Simulation summary

Compound & Space group & System & Theory & Third-order force as a percentage of the second-order force for classical thermal displacements & Γ$_{4ph}$ as a percentage of Γ$_{total}$ for heat-carrying phonons & Coherences' conductivity κ$_C$ as a percentage of total lattice thermal conductivity \\
\hline
BaNd$_2$O$_5$Pt & P4/mbm & at 600 K & r2SCAN & 22 & 19 & 32 \\
ZnMnCr4Te8 & F-43m & at 300 K & r2SCAN+rVV10 & 18 & 7 & 1 \\
Ca$_3$O$_8$Ta$_2$ & I4$_1$/a & at 300 K & r2SCAN & 15 & 6 & 36 \\
NaDyNiWO6 & P21 & at 300 K & r2SCAN+U & 16 & 5 & 9 \\
sarcopside-type Ni$_3$O$_8$P$_2$ & P2$_1$/c & at 600 K & r2SCAN+U & 19 & 8 & 13 \\
BiClO$_3$Se & P2$_1$2$_1$2$_1$ & at 300 K & r2SCAN & 16 & 13 & 23 \\
AlN & R3m & at 600 K & r2SCAN & 16 & 5 & 1 \\
ZnCr2O6 & C2/m & at 300 K & r2SCAN+U & 15 & 17 & 24 \\
Ge$_2$SbSe$_3$ & P2$_1$/m & at 300 K & r2SCAN+rVV10 & 20 & 13 & 6 \\
ErRbO$_2$ & R$\bar{3}$m & at 600 kelvin & r2SCAN & 26 & 21 & 6 \\
NaAlO2 & Pna21 & at 300 K & r2SCAN & 16 & 8 & 6 \\
CuO$_3$Ta & C2/m & at 300 K & r2SCAN & 16 & 16 & 10 \\